According to r2SCAN meta-GGA, ZrAl7 [Fm-3m] has a wavelength of the reflectance dip of 420 nm and a reflectivity at the bottom of the spectral dip of 63 %. At the r2SCAN meta-GGA level, Ti2PtCu [P21/m] shows a heat of formation of -0.58 eV per atom. According to r2SCAN meta-GGA, SrInAlGe2 [P3m1] has a solar absorptivity of the opaque material of 55 %, a T_vis of a 10 nm film of 21 %, a bandwidth of hyperbolic dispersion of 0.00 eV and an average interband ε₂ between 800 and 2500 nm of 2.8. At the r2SCAN meta-GGA level, Ba2RhNpS6 [C2/m] shows a magnetic moment on the neptunium atom of 2.33 Bohr magnetons. According to r²SCAN+U, K2Cu(SO4)Cl2 [Pnma] has an E_hull of 0.0 meV/atom and a mass density of 2.67 g/cm3. In the lab, it shows a density of 2.69 g/cm³ (chlorotionite, single crystal). At the r²SCAN+rVV10 level, C20H20Br4I2N4 [P-1] shows a nearest-neighbour C–H distance of 1.08 angstrom, a nearest-neighbour C–N distance of 1.34 angstrom, a minimum C–C interatomic distance of 1.38 angstrom, a nearest-neighbour C–Br distance of 1.90 angstrom and a nearest-neighbour C–I distance of 2.15 angstrom. According to r2SCAN meta-GGA, BaIn2Ge [Cmcm] has a bare plasma frequency ωpl of 3.04 eV, a √⟨v_F²⟩ of 5.60 ×10⁵ m/s, a product of resistivity and mean free path of 33.9 ×10⁻¹⁶ Ω m², an ωp,min of 1.50 eV, a largest principal value of ωp of 3.78 eV and a ρλ along the most favorable axis of 24.5 ×10⁻¹⁶ Ω m². At the r²SCAN+rVV10 shifted to the HSE06 gap level, CsLa2CuTeS3 [Cmcm] shows a long-wavelength limit of the optical refractive index n∞ of 2.40, an ion-clamped dielectric constant of 5.76, an index of refraction n for 589 nm light of 2.57, an optical anisotropy Δn in the long-wavelength limit of 0.103, a birefringence (λ = 589 nm) of 0.153 and an absorption threshold for vertical transitions at α = 1 μm⁻¹ of 3.12 eV.